First-principles data

With HSE06 ΔSCF on r2SCAN geometries, we obtain for a Ga atom (neighbours O at 1.85, 1.87, 1.89 and 1.95 Å; nearest metal Zn at 3.12 Å; 3.78 Å from the defect) at an O vacancy (charge +2; the missing O was bonded to 3 In and 1 Ga; nearest metals In at 2.2 Å, Ga at 2.2 Å, In at 2.4 Å, In at 2.9 Å and Zn at 3.5 Å) in amorphous InGaZnO4 (remark: not checked against measurements; a learned potential made the glass; without the cell's charged background, about 0.2 eV higher per unit of positive charge) a core-level Ga 2p binding-energy shift (relative to its element's mean in the defect-free film) of 0.91 eV.